[HSE06 (partly with r2SCAN force constants) + T-matrix and Boltzmann transport] 3C-SiC (F-43m), Ba on Si's site, charge +2, 4 unpaired electrons, no free-carrier scattering (remark: the same calculation in r2SCAN missed its lab check on dopants that give free carriers; the defect's scattering is probably a little low; leaves out scattering by the defect's spin or reorientation; may not be converged in the phonon mesh; rough, as it's largely extrapolated to long waves): lattice thermal conductivity at 300 K (1e21 defects/cm³) = 46.5 W/(m K)